La8O8TeSSe2 (space group C2/m) | LAK | hole effective mass (harmonic mean over directions): 0.859 m_e
monoclinic Zr<sub>2</sub>SnPtS<sub>8</sub> (space group C2/m, No. 12) | optB88-vdW | hole effective mass (harmonic mean over directions): 0.558 m_e
cubic ordered CsBr<sub>0.75</sub>Cl<sub>0.25</sub> (space group Im-3m, No. 229) | PBEsol | hole effective mass (harmonic mean over directions): 1.031 m_e | shear modulus (VRH average): 9.74 GPa | E<sub>VRH</sub>: 24.38 GPa | ω<sub>max</sub>(Γ) of the simulation cell: 86.81 cm-1 | ΔH<sub>mix</sub> relative to CsCl (Pm-3m) and CsBr (Pm-3m): 5.494 meV atom⁻¹ | VRH Poisson's ratio: 0.252
monoclinic In<sub>3</sub>GaAl<sub>2</sub>As<sub>6</sub> (space group Pm, No. 6) | r²SCAN | hole effective mass (harmonic mean over directions): 0.136 m_e | ΔH<sub>mix</sub> relative to In<sub>2</sub>AlAs<sub>3</sub> (Pm) and Ga<sub>2</sub>AlAs<sub>3</sub> (Pm): 13.91 meV atom⁻¹